First-principles data

1. aluminum fluoride AlF3 in Cmcm, No. 63, Al-site Sn (Sn_{Al}) (site 1 of 2), 1 in 6: PW91 (remark: doubtful: it includes the strain energy of another functional's geometry) substitutional energy 6.31 eV